Simulation summary

At the GGA-PBEsol level, tetragonal MgYSn2 [No. 139] shows a density of states N(E) averaged over approximately EF ± 0.2 eV of 0.421 states/eV per atom and a mean Fermi speed of 6.375 10⁵ m/s.
According to r2SCAN meta-GGA, cubic NbMo (0 0 1) [No. 227] (12.8 Å thick) has a density of states N(E) averaged over approximately EF ± 0.2 eV of 0.967 states/eV per atom.
At the GGA-PBEsol level, tetragonal La2Y2Ge2O (1 0 0) [No. 139] (9.1 Å thick) shows a density of states N(E) averaged over approximately EF ± 0.2 eV of 1.002 states/eV per atom.
At the r2SCAN meta-GGA level, tetragonal Ru2CoCuAl2 [No. 123] shows a density of states N(E) averaged over approximately EF ± 0.2 eV of 1.005 states/eV per atom.
According to optB88-vdW, tetragonal SrMg2AuGa (1 0 0) [No. 107] (4.4 Å thick) has a density of states N(E) averaged over approximately EF ± 0.2 eV of 0.645 states/eV per atom.
According to HLE17, orthorhombic ordered Sb2Se1.5Te1.5 [No. 71] has a density of states N(E) averaged over approximately EF ± 0.2 eV of 0.468 states/eV per atom.
At the r2SCAN meta-GGA level, trigonal Ni2Zn2Ge (10-10) [No. 164] (3.4 Å thick) shows a density of states N(E) averaged over approximately EF ± 0.2 eV of 0.545 states/eV per atom.
At the optB88-vdW level, tetragonal ScRhPtIn (1 0 0) [No. 119] (8.5 Å thick) shows a density of states N(E) averaged over approximately EF ± 0.2 eV of 0.438 states/eV per atom.
According to HSE06 hybrid DFT, orthorhombic WAlO4 [No. 65] has a density of states N(E) averaged over approximately EF ± 0.2 eV of 0.046 states/eV per atom.
At the r2SCAN meta-GGA level, tetragonal Sc3Zn2Ga (1 1 0) [No. 123] (7.0 Å thick) shows a density of states N(E) averaged over approximately EF ± 0.2 eV of 0.879 states/eV per atom.
At the HSE06 hybrid DFT level, the (11-20) surface of Sc4InC2S [P-6m2] (8.4 Å film) (remark: doubtful) shows a density of states N(E) averaged over approximately EF ± 0.2 eV of 0.307 states/eV per atom.
At the HSEsol level, tetragonal Hf2TaIr [No. 123] shows a density of states N(E) averaged over approximately EF ± 0.2 eV of 0.590 states/eV per atom and a mean Fermi speed of 5.362 10⁵ m/s.
At the DFT-LDA level, tetragonal CaPtZnAl2 [No. 107] shows a density of states N(E) averaged over approximately EF ± 0.2 eV of 0.489 states/eV per atom.
At the TASK level, a film with its surfaces parallel to the (110) planes of FeSi (approximately 14 Å thick, with Os on the outermost Fe sites) shows a density of states N(E) averaged over approximately EF ± 0.2 eV of 0.291 states/eV per atom.
At the MVS level, the (101) surface of TiBi2 [I4/mcm] (4.5 Å film) shows a density of states N(E) averaged over approximately EF ± 0.2 eV of 0.581 states/eV per atom.
According to r2SCAN+SOC, V3WAl2C2 [P3m1] has a density of states N(E) averaged over approximately EF ± 0.2 eV of 0.530 states/eV per atom.